## Cs4KNaAt6 [C2/m]
PBEsol0 results
remark: doubtful: it includes the strain energy of another functional's geometry
energy of mixing from Cs2KAt3 and Cs2NaAt3 in the P-3m1 structure: 1.901 meV/atom